Simulation summary

1. BaCa2PbO (#123): MACE-MPA-0 (machine-learned potential) E_form -1.47 eV per atom
2. ordered W0.5Mo0.5S2 (#59), sheet, 1 layer: SevenNet-l3i5+D3(BJ) (machine-learned potential) E_form -0.90 eV per atom
3. Tl3AsSe2S (#8): PBEsol E_form -0.27 eV per atom
4. HfSn2S5Se (#8): rev-vdW-DF2 (remark: doubtful: it includes the strain energy of another functional's geometry) E_form -0.81 eV per atom
5. In5GaAs6 (Cm): AM05 E_form -0.24 eV per atom
6. GeBi2Se2Te2 (#160), sheet, 1 layer: r2SCAN+rVV10 (remark: doubtful: it includes the strain energy of another functional's geometry) E_form -0.24 eV per atom
7. Zn6SeSTe4 (#21): PBEsol (remark: doubtful: it includes the strain energy of another functional's geometry) E_form -0.46 eV per atom
8. MgS2 (R-3m): PBE E_form -0.85 eV per atom